* aqueous-phase [Ru(C2F3O2)(H2O)5]2+, octahedral, doublet, ligand bound by 1 carboxyl O; ligand, in any protonation state: trifluoroacetate: B3LYP-D4/C-PCM with no outer waters bond length from Ru to the ligand's carboxyl O 2.007 Å, shortest bond length from Ru to water 2.028 Å, longest bond length from Ru to water 2.096 Å